Calculated properties

RPBE//r2SCAN+rVV10 predicts that the reaction O-Al(iBu)2* + H → O-Al(iBu)* + isobutane (ligand's removal by a hydrogen atom; following O-H* + Al(iBu)3 → O-Al(iBu)2* + isobutane; the grafted Al is bonded to one O and one OH of the surface) on α-cristobalite SiO$_{2}$(101) with a single-silanol density of 4.9 nm⁻² (computational cell spanning 1.63 nm^2) (remark: not checked against measurements; a lower path may exist) has an E(TS) − E(adsorbed reactants) of 0.52 eV, a relative energy of the TS (separated reactants = 0) of 0.60 eV, a reverse barrier height measured from the adsorbed product state of 1.98 eV and an effective barrier with desorption included (largest climb from any state to a later one along the reaction path) of 0.60 eV.
HSE06-D3(BJ)//r2SCAN+rVV10 predicts that the reaction O-SiH2(NHtBu)* + H2O → O-SiH2(OH)* + tBuNH2 (co-reactant's ligand exchange; following O-H* + SiH2(NHtBu)2 → O-SiH2(NHtBu)* + tBuNH2; the grafted Si is bonded to two O of the surface) on monoclinic HfO$_{2}$($\bar{1}$11) with hydroxyl coverages of 2.3 OH/nm² (terminal) and 2.3 OH/nm² (bridging) (1.31 nm² simulation cell) (remark: r2SCAN+rVV10 missed its lab check on barriers; a higher saddle may lie on the way; the barrier may be largely the molecule's release from another site) has a surface reaction barrier from the adsorbed reactant, E$_{act}$ of 2.05 eV and a saddle-point energy relative to the separated reactants of 0.75 eV.
rev-vdW-DF2 on r2SCAN+rVV10 geometries gives the reaction Ga-O + CH3OH → Ga-OCH3 + H-O of one molecule with one Ga-O bond in InGaZnO$_{4}$ in the amorphous state (one bond chosen for a low-lying TS, d(Ga–O) = 1.84 Å, ∠Ga–O–Ga = 114° and 152° from this bond, 4 O on the attacked Ga, 3 Ga on the leaving O) (remark: barely checked against measurements; a learned potential made the glass; other bonds change too; probably about 0.2 eV too low, to judge by coupled cluster on molecules; the search is unsure in glasses with a metal; includes the molecule's move from another atom, where it may react more easily; the attacked bond doesn't fully break; a higher saddle may lie on the way) a ΔE‡ relative to the molecule's lowest minimum beside the bond of 0.47 eV.
RPBE//r2SCAN+rVV10 predicts that the reaction Si2H6(g) → SiH3* + SiH3* (dissociative adsorption) at two atoms of one trimer (bare As and bare As) on clean GaAs(111)B(2×2) slab (1.66 nm² simulation cell) (remark: r2SCAN+rVV10 missed its lab check on barriers) has a surface reaction barrier from the adsorbed reactant, E$_{act}$ of 1.59 eV, a saddle-point energy relative to the separated reactants of 1.95 eV, an E$_{a}$,rev of 1.41 eV and an overall reaction barrier, maximum energy rise from any state to a subsequent state of 1.95 eV.